At the HSE06 hybrid DFT level, Se at the Sn position (SeSn) in cubic BaSnO$_3$ (Pm$\bar{3}$m, No. 221) (substitution level 1/8) shows a calculated maximum bandgap in the neighbourhood of the Fermi energy of 3.025 eV and a calculated electronic gap between occupied and empty levels of 3.025 eV. Measurements on undoped BaSnO3 (Pm-3m) find a band gap of 3.0 eV.
According to B1WC, a neutral Cd-on-Pb antisite defect (CdPb) (site 3 of 3) in Cd1 Pb3 Se6 Sn2 (P1, No. 1) (supercell of 24 atoms) has a calculated maximum bandgap in the neighbourhood of the Fermi energy of 0.986 eV and a calculated electronic gap between occupied and empty levels of 0.986 eV.
At the GW (G0W0 from r2SCAN) level, K3 Nb1 Se1 Te3 (R3m, No. 160) shows a calculated maximum bandgap in the neighbourhood of the Fermi energy of 2.333 eV and a calculated electronic gap between occupied and empty levels of 2.333 eV.
At the r2SCAN+D3(BJ) level, a neutral Zr vacancy (next to 6 S) in Zr2Sn3S5Se5 (P3m1) (45-atom cell) shows a calculated maximum bandgap in the neighbourhood of the Fermi energy of 0.454 eV and a calculated electronic gap between occupied and empty levels of 0.454 eV.